r2SCAN gives Ni on C's site in 4H-SiC in P63mc (on the 2a site with 4 Si neighbours at a mean 1.89 Å) (remark: this charge state isn't settled) a Bader charge of the Ni atom in charge state 0 of -1.88 e and a Bader charge of the Ni atom in charge state -1 of -2.22 e.

DD-r2SCAN gives a Se_Si center in silicon (Si) (lowest-energy structure taken separately for each charge) a relaxation volume in charge state 0 of 4.2 Å³, a slope of the defect formation energy versus biaxial strain in the (001) plane (tensile positive) for charge state 0 of -33 meV/% and a slope of defect formation energy vs. axial tensile strain, uniaxial stress in the [110] direction, q = 0 of -15 meV/%.

LAK ΔSCF on r2SCAN geometries predicts that an In atom (neighbours O at 2.09, 2.10, 2.11, 2.17 and 2.18 Å; nearest metal Zn at 2.89 Å) in amorphous InGaZnO_x (In/Ga/Zn molar ratio 1/3/2) (pristine, quenched model 4) (remark: not checked against measurements; a learned potential made the glass) has an In 3d XPS binding energy shift vs. the mean over In atoms in the defect-free film of -0.21 eV.

r2SCAN predicts that an O atom (bonded to 2 Ga and 1 Zn; 3.12 Å from the defect) at an O vacancy (charge +2; the missing O was bonded to 3 Ga and 1 Zn; nearest metals Ga at 1.9 Å, Zn at 2.4 Å, Ga at 2.4 Å, Ga at 2.5 Å and Ga at 3.2 Å) in amorphous gallium zinc oxide with an atomic Ga:Zn ratio of 5:1 (remark: not checked against measurements; a learned potential made the glass; without the cell's charged background, about 0.2 eV higher per unit of positive charge; with the core hole its sign may differ) has a ΔEB(O 1s, initial state) with respect to the pristine-film O average of 0.34 eV and a change in the atom's initial-state O 1s binding energy on introducing the defect of 0.44 eV.

binary-encounter-Bethe (BEB) theory on Hartree-Fock orbitals with an ωB97M-V threshold gives gaseous Ru(CO)4(PMe3) (name: tetracarbonyl(trimethylphosphine)ruthenium) (remark: not checked against measurements; Hartree-Fock's electronic state may differ from DFT's) a k_ion (Maxwellian electrons, kBT = 2 eV) of 1e-15 m³/s, a k_ion (Maxwellian electrons, kBT = 3 eV) of 6e-15 m³/s, a k_ion (Maxwellian electrons, kBT = 5 eV) of 3.3e-14 m³/s and a k_ion (Maxwellian electrons, kBT = 10 eV) of 1.7e-13 m³/s.

r2SCAN with HSE06 band edges gives interstitial Pd in zinc-blende AlAs in F-43m (in the growth that favours it most, with chemical potentials relative to the elements of -0.75 eV for Pd) (remark: a lower state may be missing; the defect may not keep this charge in a larger cell; an unsure finite-size correction; not checked against measurements) a defect formation energy ΔHD,q (q = +3, EF = EV) of 2.12 eV.

PBEsol + dilute-defect thermodynamics gives a Vac_Lu center in Al2Lu in #227 (remark: not checked against measurements) an effective energy of formation of the defect at low temperature, stoichiometric crystal of 2.01 eV.

dielectric-dependent range-separated hybrid r2SCAN predicts that monolayer puckered SnSe (free-standing) containing Zn_Sn (remark: such values missed their lab check) has a (0/2-) defect level above the top of the valence band of 1.88 eV, a (0/2-) defect level below the bottom of the conduction band of 0.31 eV and a charge-state transition energy E(0/-2) on the absolute vacuum scale of -3.20 eV.

binary-encounter-Bethe (BEB) theory on Hartree-Fock orbitals with an ωB97M-V threshold gives gaseous SeCl(OMe) (name: chloro(methoxo)selenium) (remark: not checked against measurements) a σ_ion (total, electron impact, 10 eV) of 0.200 Å², a σ_ion (total, electron impact, 12 eV) of 0.614 Å², a σ_ion (total, electron impact, 15 eV) of 1.67 Å², a σ_ion (total, electron impact, 20 eV) of 4.02 Å², a σ_ion (total, electron impact, 30 eV) of 7.45 Å² and a σ_ion (total, electron impact, 50 eV) of 10.3 Å².

HSE06 ΔSCF on r2SCAN geometries predicts that a Ga atom (neighbours O at 1.81, 1.83 and 1.88 Å; H at 1.65 Å; nearest metal Ga at 3.11 Å; 1.65 Å from the defect) at an O vacancy holding one H (charge +1; as H on metal; the missing O was bonded to 3 In and 1 Ga; nearest metals Ga at 1.9 Å, In at 2.2 Å, In at 2.4 Å, In at 2.6 Å and Zn at 3.3 Å) in low-density amorphous InGaZnO4 (5.53 g/cm³) (remark: not checked against measurements; a learned potential made the glass; includes a lasting rearrangement of the glass; without the cell's charged background, about 0.2 eV higher per unit of positive charge) has a Ga 2p XPS binding energy shift vs. the mean over Ga atoms in the defect-free film of -0.09 eV.

r2SCAN+rVV10 predicts that Sc,Ta co-doped antipolar orthorhombic Pbca Hf0.5Zr0.5O2 with 3.12% Sc and 3.12% Ta on the cation sites (0 GPa, Hf15Zr15ScTaO64 quasirandom supercell, single configuration) has a mean Bader net atomic charge on scandium of 2.14 e, a mean Bader net atomic charge on hafnium of 2.73 e, a mean Bader net atomic charge on zirconium of 2.69 e, a mean Bader net atomic charge on tantalum of 3.04 e and a mean Bader net atomic charge on oxygen of -1.35 e.

r2SCAN predicts that Sc2AlSi2 in #127 has an a-axis lattice constant of 6.585 Å and a unit-cell parameter c of 3.997 Å.

HSE06-D3(BJ) on r2SCAN+rVV10 geometries predicts that the ML MoS2/ML Ga2S3 vdW heterostructure (Ga2S3 in the polar α-In2Se3 phase) (√3×√3 polar layer rotated 30° and strained to the 2×2 MoS2 lattice, octahedrally coordinated side toward the overlayer, polarization away from it) (remark: not checked against measurements) has an out-of-plane electrostatic potential difference Δφ, vacuum above minus below of -1.613 V.

ωB97M-V//ωB97X-D3(BJ) predicts that the dissociation of gaseous GeF(OH) into GeF and OH (remark: not checked against measurements) has a ΔE_diss(0 K) of 4.60 eV.

transition-state theory on rev-vdW-DF2//r2SCAN+rVV10 gives the reaction O-H* + Ta(NtBu)(NMe2)3 → O-Ta(NtBu)(NMe2)2* + HNMe2 (Ta(NtBu)(NMe2)3 = (tert-butylimido)tris(dimethylamido)tantalum) on methylated a-SiO2 (SiOCH model) with 2.8 Si-CH3 and 1.4 OH per nm² (at a gas pressure of 10 Pa, in a 1.45 nm² simulation cell) (remark: this method missed its lab check on sticking probabilities; an upper limit; no saddle was found; one patch of a glass that a learned potential made; the slab may have a lower form) a base-10 logarithm of the reactive sticking coefficient, 250 °C of 0.0.

rev-vdW-DF2 with spin-orbit coupling gives 3R-stacked bilayer WS2 (AbA BcB) (under +4% biaxial strain, stacking listed bottom to top, anions in uppercase) (remark: not checked against measurements) a valence band splitting at the K point (top two bands) of 82 meV and a ⟨φ⟩_top − ⟨φ⟩_bottom (layer averages of the electrostatic potential at the atoms) of -73.9 mV.

LC-ωPBE-D3(BJ)/SMD//B3LYP-D4 gives the aqueous cleavage of the Si-N bond of SiH2(NH2)-NHSiH3 (a cluster model of hydrogen-rich nitride or polysilazane) by water (3 further explicit waters, in pure water, associative path) (remark: this method missed its lab check; ωB97M-V's Si-N barriers are far below those from measured etch rates) a Gibbs energy of activation at 25 °C taken as the largest increase from the reactants or any preceding minimum of 78.9 kJ/mol and a log₁₀(k_TST/s⁻¹) per bond (pure H₂O, 25 °C) of -1.0.

CCSD(T)//ωB97X-D3(BJ) predicts that the appearance of H⁺ from gaseous ZnH2 under electron impact (co-products: ZnH + 2 e⁻) (remark: not checked against measurements) has an Eth (thermochemical, 0 K) of 16.98 eV.

PBE0-D3(BJ)/SMD//B3LYP-D4 predicts that Ge–H bond cleavage in the germanium cluster model GeH2(GeH3)-H by OH⁻ in aqueous solution (3 additional explicit water molecules, 1 M etchant, direct pathway without adduct formation) (remark: this method missed its lab check; the change with temperature is unreliable; rough, as its top isn't a saddle; ωB97M-V's barriers for Ge and SiGe are far above those from measured etch rates) has a log10 of the Eyring rate constant per bond (s⁻¹) at 80 °C and 1 M etchant of -7.8.

r2SCAN with semicore states predicts that an O atom (bonded to 1 In and 3 Zn at 1.95 to 2.19 Å) in amorphous indium zinc oxide with an atomic In:Zn ratio of 1:3 (pristine, quenched model 1) (remark: such values missed their lab check; a learned potential made the glass) has a C_Q(¹⁷O) of 3.13 MHz.

r2SCAN+rVV10 predicts that ZrO2:Ca (Pca2₁, 9.38% cation-site substitution, 4.69% of O sites vacant for charge balance) (0 GPa, Zr29Ca3O61 quasirandom supercell, single configuration) (remark: the polar phase is strongly distorted) has a tr(ε^S)/3 (static, relative) of 27.4, a static dielectric constant for E ∥ a (long axis), clamped cell of 24.3, a constant-strain static dielectric constant, b-axis component of 26.2 and a static dielectric constant along the polar c axis at fixed strain of 31.8.

rev-vdW-DF2 gives the reaction MoHCp2* → MoH(Cp)* + (Cp)* on Si-terminated hexagonal MoSi2(10-11) (remark: this method puts whole depositions too far uphill; the surface itself rearranges) an energy change of the surface reaction, each species adsorbed on its own of -0.69 eV.

CCSD(T)//ωB97X-D3(BJ) gives the gas-phase dissociative ionization e⁻ + ZrMeCl3 → ZrMeCl2 + Cl⁺ + 2 e⁻ (remark: not checked against measurements) an Eth (thermochemical, 0 K) of 18.02 eV.

optB88-vdW//rev-vdW-DF2 gives the reaction Ti(HN(CH3)2)Cp(NH)* → TiCp(NH)* + HN(CH3)2* on N/Ti-terminated TiN(100) (remark: this method puts whole depositions too far uphill) an energy change of the surface reaction, each species adsorbed on its own of -0.14 eV.

rev-vdW-DF2 gives subsurface interstitial H under the stepped Mo(321) surface (the most weakly bound atom of an adsorbed layer of 14.4 H atoms/nm² (8 per cell), with the others left on the surface, most stable site up to 2.15 Å deep) a frequency ν of the softest of the three localized H modes with the host held fixed of 784 cm-1, a wavenumber ν̃ of the second highest of three localised hydrogen vibrations in a static lattice of 1364 cm-1 and a vibrational wavenumber of H in the frozen host (highest of its three modes) of 1766 cm-1.

HSE06 on r2SCAN geometries gives a Zn atom (bonded to 4 O at 1.95 to 2.17 Å) in amorphous InGaZnO_x (In/Ga/Zn molar ratio 5/1/3) (pristine, quenched model 4) (remark: such values missed their lab check; a learned potential made the glass) a ⁶⁷Zn quadrupolar coupling constant C_Q of 29.7 MHz.

rev-vdW-DF2 on r2SCAN+rVV10 geometries predicts that one N2 molecule in organosilicate glass (SiCOH) with one methyl group to each Si (modelled as Si22C22O33H66) (at one cell's lowest site, centred 2.29 Å from the nearest atom of the undisturbed glass, closest contact N to H 2.69 Å) (remark: not checked against measurements; the glass is a bond-switching model) has a solution energy E_sol (gas-phase reference, negative = bound) of -0.18 eV.

r2SCAN-D4/SMD//B3LYP-D4 gives the breaking of the Si-N bond in a cluster model of SiCN, Si(NH2)3-NHCH3, on reaction with F⁻ in the aqueous phase (3 additional explicit water molecules, 1 M etchant, associative mechanism) (remark: this method missed its lab check) a reactant-complex free energy at 25 °C, referenced to the free reactants of 19.2 kJ/mol, a free energy of the Si–F bond-forming transition state TS1 relative to the isolated reactants at 25 °C of 66.3 kJ/mol, a ΔG(INT1, adduct) at 25 °C relative to separated reactants of 42.5 kJ/mol, a Gibbs free energy of the second intermediate (adduct) relative to the separated reactants at 25 °C of 24.2 kJ/mol, a free energy at 25 °C of the third activated complex (cleavage of the Si-N bond) with the separated reactants taken as zero of 47.7 kJ/mol and a product-complex free energy at 25 °C, referenced to the free reactants of -10.0 kJ/mol.

r2SCAN gives H interstitial near the amorphous HfO2/amorphous Al2O3 interface (d = 0.8 Å from interface 2 into a-Al2O3, bonding: 1 O (q = +1), 2 Hf (q = -1)) (remark: one site in one model; shallow levels aren't counted; its depth differs with its charge) an equilibrium trap charge state with EF at Ev of a-HfO2 of 1 e and a most stable charge state when EF lies at the CBM of a-HfO2 of -1 e.

RPBE//rev-vdW-DF2 predicts that Cl-covered Ti5Si3(0001) surface with Si/Ti termination (atomic Cl adlayer) (A = 1.44 nm²) (remark: not checked against measurements; the surface itself rearranges; its magnetic state may differ from rev-vdW-DF2's; the program warned about an electronic state) has a mean energy of formation per adsorbate from Cl2(g) at 9.7 per nm² of -1.62 eV.

CCSD(T) with measured sublimation enthalpies and rev-vdW-DF2's formation energy of the solid gives the reaction 5 MoI4(g) + 38/3 SiH3Cl(g) → Mo5Si3(s) + 20/3 SiClI3(g) + 3 SiCl2(g) + 19 H2(g) a ΔH_rxn(298 K) of -11.92 eV.

HSE06 on r2SCAN geometries predicts that an O atom (bonded to 3 In and 1 Ga; to 2 In and 1 Ga without the defect; 3.78 Å from the defect) at interstitial H (charge -1; as a hydroxyl; nearest metals In at 2.6 Å, In at 2.6 Å, In at 2.7 Å, Ga at 2.8 Å and In at 2.8 Å) in amorphous InGaZnO_x (In/Ga/Zn molar ratio 2/2/1) (remark: such values missed their lab check; a learned potential made the glass; it may ionize in a larger cell; metals trap two of the electrons, and in HSE06 such forms are almost never as stable as charge +1; the sign means little, as η is near 1) has a C_Q(¹⁷O) of 3.89 MHz.